DFT results

alpha-aluminum oxide, manganese at the aluminum position, charge state -1, 5 unpaired electrons, free-carrier scattering neglected, directionally averaged
functional: r2SCAN + T-matrix and Boltzmann transport
remark: this method missed its lab check on dopants that give free carriers; the defect's scattering is probably a little low; leaves out scattering by the defect's spin or reorientation
defect concentration at which κ<sub>latt</sub>(300 K) is 10% below its defect-free value: 4.2e+19 cm^-3
defect concentration at which κ<sub>latt</sub>(300 K) is 50% below its defect-free value: 8.9e+20 cm^-3

a-InGaZnO (In:Ga:Zn = 2:1:3), O atom (bonded to 2 In and 2 Ga; 2.54 Å from the defect) at interstitial H (charge -1; as a hydroxyl; nearest metals Zn at 2.4 Å, Ga at 2.5 Å, In at 2.7 Å, In at 2.7 Å and In at 2.7 Å)
functional: DFT-r2SCAN
remark: not checked against measurements; a learned potential made the glass; metals trap two of the electrons, and in HSE06 such forms are almost never as stable as charge +1; includes a lasting rearrangement of the glass; without the cell's charged background, about 0.2 eV higher per unit of positive charge; with the core hole its sign may differ
O 1s BE shift (initial state only) vs. mean O BE of the defect-free film: -0.15 eV
initial-state contribution to the O 1s binding energy shift, referenced to the same atom with no defect present: 0.07 eV

gas-phase dissociative ionization e⁻ + GeH3(NEt2) → GeH2(NEt2) + H⁺ + 2 e⁻
functional: B2GP-PLYP-D3(BJ)//ωB97X-D3(BJ)
remark: not checked against measurements
thermodynamic threshold energy at 0 K: 16.85 eV

clean C54-TiSi<sub>2</sub>(001), Si atom (bonded to 3 H, and to Ti of the surface) of intact adsorbed SiH4, 0.64 nm⁻² coverage
functional: RPBE ΔSCF on r2SCAN+rVV10 geometries
remark: not checked against measurements; the thin slab distorts; the surface is metastable, as it has a lower form
XPS chemical shift of Si 2p3/2 vs. Si bonded to 4 H in SiH<sub>4</sub>(g) (adsorbate-free surface work function added): -3.50 eV